First-principles data

SrSnO [C2/m, No. 12] | r2SCAN meta-GGA | density: 5.19 g/cm³ | energy above competing phases: 62 meV/atom | cohesive energy: 4.55 eV/atom | states at Fermi level: 0.08 per eV per atom
Fe4Ni2Pt [I41/amd, No. 141] | r2SCAN meta-GGA | density: 10.48 g/cm³ | energy above competing phases: 23 meV/atom | cohesive energy: 4.96 eV/atom | states at Fermi level: 0.62 per eV per atom